DFT results

Task: estimate the r2SCAN on HSE06 geometries result for Cu at an interstitial site (Cu$_{\mathrm{i}}$) in α-quartz silica (q = +2, S = 1/2, approximately C1 symmetry).
Answer: total net spin on copper atoms 0.69 electrons, total net spin on oxygen atoms 0.31 electrons and total net spin on silicon atoms 0.00 electrons

Task: estimate the a collision-limit estimate on ωB97M-V//PBE0-D3(BJ) result for the gas-phase reaction SiH3(OMe) → SiH3 + OMe (remark: not checked against measurements).
Answer: log10(k∞,max/s⁻¹) at 200 °C -32.3, log10(k∞,max/s⁻¹) at 300 °C -23.5 and log10(k∞,max/s⁻¹) at 400 °C -17.3

Task: estimate the harmonic transition-state theory on optB88-vdW//rev-vdW-DF2 result for the reaction CH3OH* → CH3O* + H* on Si-terminated TaSi2(10-12) (remark: the same calculation in rev-vdW-DF2 missed its lab check on barriers; the surface itself rearranges).
Answer: log₁₀ of the forward rate constant k$_f$ (s⁻¹) at 200 °C 10.2, log₁₀ of the forward rate constant k$_f$ (s⁻¹) at 300 °C 10.8, log₁₀ of the forward rate constant k$_f$ (s⁻¹) at 400 °C 11.1, log₁₀(k_−1/s⁻¹), reverse step, per site with θ = 1 for each reacting adsorbate, T = 300 °C 0.1 and log10 of the reaction probability per gas-surface collision at 300 °C -0.8

Task: estimate the r2SCAN+rVV10 result for the band of the S-H stretch of SH bonded to Ge (4 modes per cell) on Ge(100)-(2×1) with 0.5 ML SH and 0.5 ML H (one of each on every dimer, SH all on one side of the row) (in-plane cell area of 1.3 nm²).
Answer: lower end of the band's harmonic frequency range 2572 1/cm and position of the band's highest-lying mode in the harmonic approximation 2647 1/cm

Task: estimate the LDA result for polar orthorhombic (Pca21) HfO2 with Te on 12.5% of the cation sites (stress-free, one quasi-random Hf28Te4O64 cell, uniform polarization reversal with the polar and spacer layers swapping roles) (remark: the same calculation in r2SCAN+rVV10 missed its lab check; real films switch at far lower fields).
Answer: intrinsic coercive field from max. dE/dP along the path, forward switching 23.5 MV/cm and intrinsic coercive field from the maximum slope of the switching path, backward 20.2 MV/cm

Q: What does PBEsol (partly with r2SCAN force constants) + T-matrix and Boltzmann transport give for La on In's site in ZnInGaO4 [R3m] (ordered model, neutral, averaged over directions) (remark: the same calculation in r2SCAN missed its lab check; the real, disordered material conducts heat much less well)?
A: The critical defect density n$_c$ for a 10% loss of lattice thermal conductivity (LTC) at room temperature is 7.6e+19 cm⁻³.

Task: estimate the r2SCAN-D4/SMD//B3LYP-D4 with 12 explicit outer waters result for [Cu(C$_2$H$_3$O$_2$)(H$_2$O)] = [Cu(C$_2$H$_3$O$_2$)(OH)]⁻ + H⁺ in aqueous solution (ligand, in any protonation state: acetate) (remark: the same calculation in ωB97M-V/SMD missed its lab check; the method's mean absolute error on like measurements is 2.6 log units).
Answer: ionisation constant pKa at 25 °C 4.9

Q: What does RPBE//r2SCAN+rVV10 give for the reaction N-H* + AlMe2(OiPr) → N-AlMe(OiPr)* + CH4 (first ligand exchange) on AlN(10-10), with one NH2 on each top Al and one H on each top N (0.93 nm² cell) (remark: not checked against measurements; other bonds change too)?
A: The energy of reaction between isolated reactants and isolated products is -1.36 eV, the reaction energy from separated reactants to adsorbed products, before desorption is -1.23 eV and the desorption energy of the gas-phase product is -0.13 eV.

Task: estimate the rev-vdW-DF2 result for Ru(CH$_3$C(CH)CHC(CH$_2$)CH$_3$)* → Ru* + CH$_3$C(CH)CHC(CH$_2$)CH$_3$* on Ru(10$\bar{1}$5) (remark: this method puts whole depositions too far uphill).
Answer: reaction energy relative to isolated adsorbed species, without coadsorbate interactions 0.56 eV

Task: estimate the ωB97M-V//ωB97X-D3(BJ) result for the gas-phase dissociative electron attachment e⁻ + Ru(acac)2(CO)2 → Ru(acac)(CO)2⁻ + acac (acac: acetylacetonato) (remark: not checked against measurements).
Answer: thermodynamic threshold energy at 0 K 1.45 eV

Task: estimate the a collision-limit estimate on ωB97M(2)//PBE0-D3(BJ) result for the gas-phase reaction MoMe6 → MoMe5 + Me (remark: not checked against measurements).
Answer: log10(k∞,max/s⁻¹) at 200 °C 7.1, log10(k∞,max/s⁻¹) at 300 °C 9.3 and log10(k∞,max/s⁻¹) at 400 °C 10.8

Task: estimate the harmonic transition-state theory on rev-vdW-DF2 result for the reaction AlCpI2* → AlI2* + (Cp)* on Al/Co-terminated CoAl(110) (remark: this method missed its lab check on barriers; a bond is so stretched that an adsorbate may be little more than its pieces; close to its periodic image, so may depend on the cell's size; the barrier may be far too high, as the path may not begin at the reactant's lowest pose; only an estimate, as no saddle converged).
Answer: log₁₀ of the forward rate constant k$_f$ (s⁻¹) at 200 °C 5.5, log₁₀ of the forward rate constant k$_f$ (s⁻¹) at 300 °C 6.9 and log₁₀ of the forward rate constant k$_f$ (s⁻¹) at 400 °C 7.9